r2SCAN gives LiBaIn (space group I4/mmm, no. 139) a formation energy per atom of -0.43 eV/atom.
r2SCAN+rVV10 gives RbKBi$_{2}$S$_{4}$ (space group C2, no. 5) a formation energy per atom of -0.88 eV/atom.